We ran HSE06 on r²SCAN geometries on a Zn atom (bonded to 4 O; 2.60 Å from the defect) at interstitial H (charge -1; as a hydroxyl; nearest metals Zn at 2.6 Å, In at 2.7 Å, In at 2.7 Å, In at 2.7 Å and In at 2.9 Å) in a-InGaZnO4 model prepared by cooling at 270 K/ps (remark: such values missed their lab check; a learned potential made the glass; it may ionize in a larger cell; metals trap two of the electrons, and in HSE06 such forms are almost never as stable as charge +1) and found that its ⁶⁷Zn quadrupolar coupling constant C_Q is 29.6 MHz.
We ran ωB97M-V//ωB97X-D3(BJ) on gaseous HfCl4(C2H4) (name: tetrachloro(ethylene)hafnium) (remark: not checked against measurements) and found that its vertical ionization potential is 10.85 eV, its EA (vertical) is 0.75 eV, its adiabatic electron affinity Eea is 1.98 eV and its anion vertical detachment energy is 3.29 eV.
We ran r²SCAN on HSE06 geometries on a Si self-interstitial in alpha-quartz silicon(IV) oxide (space group P3221) (charge state +3, total spin 1/2, approximate point group C1) (remark: this charge is never the stable one) and found that its sum of O atomic spin populations is 0.35 electrons and its sum of Si atomic spin populations is 0.65 electrons.
We ran DFT (PBEsol) on a single Cu adatom on Cu(110) under 3% of biaxial compression (remark: the same calculation in r2SCAN+rVV10 missed its lab check on metal adatoms) and found that its E_ads (vs. isolated atom, negative = bound) is -3.664 eV.
When Sc_Al at the 180° (10-10) domain wall in wurtzite AlN (zigzag inversion domain boundary IDB*, +4% biaxial strain in the basal plane, charge state 0, one defect per 94 Å² of wall area, wall kept planar as it moves) is calculated with r²SCAN+rVV10 (remark: not checked against measurements), the domain-wall step barrier through the defect, easier direction is 1.872 eV, the barrier to the wall stepping through the defect in the less favorable direction is 2.055 eV, the maximum cumulative energy rise as the domain wall passes the defect, easier direction is 2.171 eV, the overall barrier to wall passage through the defect, higher-barrier direction is 2.177 eV and the intrinsic domain-wall motion barrier (no defect) for the same wall area is 2.007 eV.
When interstitial Pt in wurtzite ZnO (space group P63mc) (with the pure elements as reservoirs) is calculated with r²SCAN with HSE06 band edges (remark: a lower state may be missing; not checked against measurements), the energy of defect formation with the Fermi level at the gap centre is 4.62 eV and the defect charge state q (EF at midgap) is 2 e.
When Rh adatom on Rh(111), ε_biax = −1.5% is calculated with r²SCAN+rVV10 (remark: not checked against measurements; the slab's magnetism may be an artefact), the Ea for hopping along the fast-diffusion direction is 0.112 eV.
When a Si atom (in H7NSi3; bonded to 2 H and N, and to 2 Ni and Al of the surface) of reacted trisilylamine (split into H7NSi3 (on Al and Ni) and 2 × H (on Ni)) on bare, unpassivated (110) NiAl (surface coverage 1.08 nm⁻²) is calculated with r²SCAN ΔSCF on r²SCAN+rVV10 geometries (remark: its lab check passed, but had no case like this; other products may be lower), the Si 2p3/2 binding energy (referenced to the Fermi level, calibrated to one measured line) is 100.31 eV.
We ran r²SCAN+rVV10//rev-vdW-DF2 on the reaction N2H4* + I* → NH2NH* + HI* on Mo(321) (remark: the same calculation in rev-vdW-DF2 missed its lab check) and found that its activation barrier from reactants adsorbed at infinite separation is 1.99 eV.
When a dangling bond on an In atom bonded to two P and one O, close to the interface of In-terminated InP(001) with Al2O3 (0.4 Å into the InP from interface 2, the lower cation-terminated (001) face of InP against Al2O3, total charge 0, reaction: among the atoms of In• + HF, a step that breaks In-O, In-O, Al-O and O-H and forms In-O, In-O, In-O and O-H) is calculated with RPBE (remark: one path at one site in one model; a more direct path may be much lower; not checked against measurements), the apparent activation energy relative to the separated neutral dangling bond and gas-phase HF is 0.97 eV.
When MoOCl4 adsorbed on a full inhibitor layer of bis(dimethylamino)dimethylsilane (bound by SiMe2(NMe2)2 + H* → SiC4H12N* + C2H7N; 1.8 per nm²) on amorphous Al2O3 with 7.2 OH/nm² (1.11 nm² surface unit cell) is calculated with HSE06-D3(BJ)//r²SCAN+rVV10 (remark: not checked against measurements; its electronic state is in doubt; one patch of a glass that a learned potential made; the slab has a lower form), the non-dissociative adsorption energy (negative if bound) is -0.72 eV.
When the gas-phase formation of Mo(HCOO)F5 and HF from MoF6 and HCOOH by protonolysis is calculated with r²SCAN-D4//ωB97X-D3(BJ) (remark: the same calculation in ωB97M-V missed its lab check on transition metals' reaction enthalpies), the 298 K reaction enthalpy is 41.9 kJ mol⁻¹.
We ran r2SCAN meta-GGA on Rh substituting for Cu in amorphous Cu50Ta50 (mean of the per-site values) (remark: a learned potential made the glass) and found that its net Bader charge of Rh is -1.14 e, its Bader region volume of the Rh atom is 17.0 Å³, its local magnetic moment of Rh is 0.0 μ_B and its first-neighbour distance of the Rh atom is 2.52 Å.
We ran r2SCAN meta-GGA on As substituting for Si at the C-core basal-plane 90° Shockley partial in carborundum (space group P63mc) (4H polytype, Burgers vector 1/3⟨1-100⟩, line along ⟨11-20⟩, glide plane (0001), core structure: glide set, with the double-period reconstruction, one defect per 12.3 Å of line) and found that its shortest interatomic distance from As in the bulk crystal (charge state +1) is 1.92 Å and its Löwdin partial charge of As in the bulk for the +1 charge state is 1.20 e.
We ran PBE0-D3(BJ) on the gas-phase reaction SiMe3(NEt2) + H2O → SiMe2(NEt2)(OH) + CH4 (remark: not checked against measurements; the barrier from the reactants' complex may be much higher) and found that its one-step activation enthalpy at 298 K relative to the separated reactants is 177.4 kJ mol⁻¹ and its activation entropy ΔS‡ at 298 K and 1 bar, elementary step, referenced to the isolated reactants is -177 J/(mol K).
When the gas-phase reaction AsMe2(OiPr) → AsMe2 + OiPr is calculated with r²SCAN-D4//PBE0-D3(BJ) (remark: not checked against measurements), the bond dissociation energy at 298 K (as an enthalpy) is 285.1 kJ mol⁻¹.
When polar orthorhombic (Pca21) Hf0.5Zr0.5O2 with Ge on 6.25% of the cation sites (epitaxially strained to the (111) plane of the polar phase at -2% biaxial strain, in its own lowest-energy orientation, single Hf15Zr15Ge2O64 SQS) is calculated with r²SCAN+rVV10, the effective number of nearest neighbors of O is 3.2 and the average bond length lav of O is 2.097 Å.
When K6ZnBi5 (space group Pmmn) (at the r2SCAN equilibrium geometry, lattice constants ordered a < c < b) is calculated with PBEsol + Boltzmann transport with a constant mean free path (remark: the same calculation in r2SCAN missed its lab check; without dispersion, so weakly bound layers or chains may lie too far apart; its Fermi surface is small, so slight doping could change this greatly; the mean Hall coefficient's sign depends on the scattering that is assumed; so anisotropic that a polycrystal's value can lie far from the mean; numerically unsure, as it hardly conducts in one direction), the ordinary Hall effect (OHE) coefficient in a weak a-axis magnetic field at 295 K (negative for electrons) is -442 ×10⁻¹⁰ m³/C, the normal Hall coefficient at 295 K (low field along b, negative for n-type conduction) is 27.4 ×10⁻¹⁰ m³/C, the normal Hall coefficient at 295 K in a weak magnetic field parallel to c (negative for n-type conduction) is 42.3 ×10⁻¹⁰ m³/C and the direction-averaged initial slope dρ_H/dB of the ordinary Hall resistivity at 295 K (negative if electron-like) is -124 ×10⁻¹⁰ m³/C.
We ran DFT (PBEsol) on the band of the Si-Ge stretch of GeH3 bonded to Si (mixed with the motion of the slab's own bonds; one mode per cell) at the reacting site after the step GeH4(g) → GeH3* + H* (at the two atoms of one dimer (bare Si and bare Si)) on clean Si0.25Ge0.75(001)-2×1 (2.5 nm² supercell) (remark: not checked against measurements; the product may have lower forms) and found that its infrared band strength per cell for out-of-plane polarisation is 0.1 km/mol.
When a Ga vacancy with added 3 H near the interface of amorphous SiO2 on amorphous InGaZnO4 (model 2) (z = 2.4 Å into amorphous InGaZnO4, with z = 0 at interface 1) is calculated with HISS (remark: one site in one model; includes a wider rearrangement of the stack; an unsure charge correction; the same calculation in HSE06 missed its lab check), the Et − Ev (+4/0), a-InGaZnO4 is 1.48 eV.
When an O atom (bonded to 3 In; 3.92 Å from the defect) at an O vacancy (charge +2; the missing O was bonded to 1 In and 2 Ga; nearest metals Ga at 2.1 Å, In at 2.3 Å, Ga at 2.8 Å, In at 3.4 Å and Ga at 3.4 Å) in amorphous In-Ga mixed oxide with a molar In-to-Ga ratio of 3:1 is calculated with LAK on r²SCAN geometries (remark: such values missed their lab check; a learned potential made the glass; includes a lasting rearrangement of the glass), the ¹⁷O QCC (C_Q) is 5.30 MHz.
We ran r²SCAN+rVV10 on single Zr atom on freestanding h-BN monolayer with a 21.8° tilt grain boundary of pentagon-heptagon (5-7) pairs containing B-B bonds (remark: this method missed its lab check) and found that its E_sheet + E_free atom − E_sheet+atom at the most stable site is 1.92 eV, its ETS − E_free atom for penetration through the sheet is 1.34 eV, its formation energy at the most stable site, referenced to bulk Zr is 4.04 eV, its formation energy of the pass-through transition state, referenced to bulk Zr is 7.30 eV, its most favorable site energy, adatom on the perfect sheet as reference is -0.91 eV and its ETS for penetration vs. adatom on the pristine sheet is 2.35 eV.
When an inhibitor layer of butylphosphonic acid (bound by BuPO3H2 + OH* → PC4H10O3* + H2O) on amorphous MoO3, OH coverage 4.1 nm⁻² (native MoOx model) (1.46 nm² surface unit cell) is calculated with r²SCAN+rVV10 (remark: this method missed its lab check on layers' densities and losses; one patch of a glass that a learned potential made; sensitive to the site; some protons have moved), the incremental reaction energy per molecule from 0 to 0.7 molecules per nm² is -0.97 eV, the incremental reaction energy per molecule from 0.7 to 1.4 molecules per nm² is -0.80 eV, the incremental reaction energy per molecule from 1.4 to 2 molecules per nm² is -1.12 eV, the incremental reaction energy per molecule from 2 to 2.7 molecules per nm² is -0.22 eV and the incremental reaction energy per molecule from 2.7 to 3.4 molecules per nm² is -0.87 eV.
We ran PBEsol (partly with r²SCAN force constants) + T-matrix on the O vacancy in α-gallium sesquioxide (electrically neutral) (remark: not checked against measurements; the change in the bonds probably reaches beyond the atoms calculated; a lower structure may have been missed; this charge state may not be the stable one) and found that its phonon frequency at the scattering resonance is 1.5 THz.